{"compound": "TlNbB2O6", "space_group": "Pna21", "method": "r2SCAN shifted to the HSE06 gap", "threshold energy for direct absorption of 1 per micrometer [eV]": 4.94, "computed absorption edge offset above Eg [eV]": 0.14, "threshold energy for direct absorption of 10 per micrometer [eV]": 5.33, "direct optical absorption coefficient α at λ = 589 nm [per μm]": 0.00, "maximum theoretical PV efficiency for a 0.5-micrometer-thick absorber (direct absorption only) [%]": 0.0}
{"compound": "ZrBr₂Cl₂", "space_group": "P2/c, monoclinic", "method": "r2SCAN+rVV10 shifted to the HSE06 gap", "threshold energy for direct absorption of 1 per micrometer [eV]": 4.21, "computed absorption edge offset above Eg [eV]": 0.15, "threshold energy for direct absorption of 10 per micrometer [eV]": 4.50, "direct optical absorption coefficient α at λ = 589 nm [per μm]": 0.00, "maximum theoretical PV efficiency for a 0.5-micrometer-thick absorber (direct absorption only) [%]": 0.0}
{"compound": "AsSBr", "space_group": "P2₁/c, monoclinic", "method": "r2SCAN+rVV10 shifted to the HSE06 gap", "threshold energy for direct absorption of 1 per micrometer [eV]": 2.99, "computed absorption edge offset above Eg [eV]": 0.22, "threshold energy for direct absorption of 10 per micrometer [eV]": 3.59, "direct optical absorption coefficient α at λ = 589 nm [per μm]": 0.00, "maximum theoretical PV efficiency for a 0.5-micrometer-thick absorber (direct absorption only) [%]": 4.4}
{"compound": "In₂PrCl₅", "space_group": "Pnma, orthorhombic", "method": "r2SCAN+rVV10 shifted to the HSE06 gap", "remark": "4f levels left out", "threshold energy for direct absorption of 1 per micrometer [eV]": 3.54, "computed absorption edge offset above Eg [eV]": 0.37, "threshold energy for direct absorption of 10 per micrometer [eV]": 3.91, "direct optical absorption coefficient α at λ = 589 nm [per μm]": 0.00, "maximum theoretical PV efficiency for a 0.5-micrometer-thick absorber (direct absorption only) [%]": 1.1}
{"compound": "Mn₂Rb₃Br₇", "space_group": "I4/mmm, tetragonal", "method": "r2SCAN+U+rVV10 shifted to the HSE06 gap", "threshold energy for direct absorption of 1 per micrometer [eV]": 4.82, "computed absorption edge offset above Eg [eV]": 0.38, "threshold energy for direct absorption of 10 per micrometer [eV]": 5.08, "direct optical absorption coefficient α at λ = 589 nm [per μm]": 0.00, "maximum theoretical PV efficiency for a 0.5-micrometer-thick absorber (direct absorption only) [%]": 0.0}
{"compound": "InScCs₂Br₆", "space_group": "R3̄, rhombohedral", "method": "r2SCAN+rVV10 shifted to the HSE06 gap", "threshold energy for direct absorption of 1 per micrometer [eV]": 3.16, "computed absorption edge offset above Eg [eV]": 0.02, "threshold energy for direct absorption of 10 per micrometer [eV]": 3.39, "direct optical absorption coefficient α at λ = 589 nm [per μm]": 0.00, "maximum theoretical PV efficiency for a 0.5-micrometer-thick absorber (direct absorption only) [%]": 2.9}
{"compound": "C₁₁H₁₁Cl₄N₃OPd", "space_group": "P1̄, triclinic", "method": "r2SCAN+rVV10 shifted to the HSE06 gap", "threshold energy for direct absorption of 1 per micrometer [eV]": 2.87, "computed absorption edge offset above Eg [eV]": 0.04, "threshold energy for direct absorption of 10 per micrometer [eV]": 4.13, "direct optical absorption coefficient α at λ = 589 nm [per μm]": 0.00, "maximum theoretical PV efficiency for a 0.5-micrometer-thick absorber (direct absorption only) [%]": 5.8}
{"compound": "Li3Cu2F7", "space_group": "Cmc21", "method": "r2SCAN shifted to the HSE06 gap", "threshold energy for direct absorption of 1 per micrometer [eV]": 4.61, "computed absorption edge offset above Eg [eV]": 0.00, "threshold energy for direct absorption of 10 per micrometer [eV]": 4.63, "direct optical absorption coefficient α at λ = 589 nm [per μm]": 0.00, "maximum theoretical PV efficiency for a 0.5-micrometer-thick absorber (direct absorption only) [%]": 0.0}
{"compound": "K₂N₂Se", "space_group": "C2/c, monoclinic", "method": "r2SCAN+rVV10 shifted to the HSE06 gap", "threshold energy for direct absorption of 1 per micrometer [eV]": 2.86, "computed absorption edge offset above Eg [eV]": 0.09, "threshold energy for direct absorption of 10 per micrometer [eV]": 2.90, "direct optical absorption coefficient α at λ = 589 nm [per μm]": 0.00, "maximum theoretical PV efficiency for a 0.5-micrometer-thick absorber (direct absorption only) [%]": 6.0}
{"compound": "CH3Br", "space_group": "Cmc21", "method": "r2SCAN+rVV10 shifted to the HSE06 gap", "threshold energy for direct absorption of 1 per micrometer [eV]": 6.06, "computed absorption edge offset above Eg [eV]": 0.11, "threshold energy for direct absorption of 10 per micrometer [eV]": 6.52, "direct optical absorption coefficient α at λ = 589 nm [per μm]": 0.00, "maximum theoretical PV efficiency for a 0.5-micrometer-thick absorber (direct absorption only) [%]": 0.0}
{"compound": "SrCaO₂H₂Br₂", "space_group": "P3m1, trigonal", "method": "r2SCAN shifted to the HSE06 gap", "threshold energy for direct absorption of 1 per micrometer [eV]": 5.77, "computed absorption edge offset above Eg [eV]": 0.03, "threshold energy for direct absorption of 10 per micrometer [eV]": 6.88, "direct optical absorption coefficient α at λ = 589 nm [per μm]": 0.00, "maximum theoretical PV efficiency for a 0.5-micrometer-thick absorber (direct absorption only) [%]": 0.0}
{"compound": "K₂UMoO₁₂I₂", "space_group": "P2₁/c, monoclinic", "method": "r2SCAN shifted to the HSE06 gap", "threshold energy for direct absorption of 1 per micrometer [eV]": 4.03, "computed absorption edge offset above Eg [eV]": 0.16, "threshold energy for direct absorption of 10 per micrometer [eV]": 4.36, "direct optical absorption coefficient α at λ = 589 nm [per μm]": 0.00, "maximum theoretical PV efficiency for a 0.5-micrometer-thick absorber (direct absorption only) [%]": 0.0}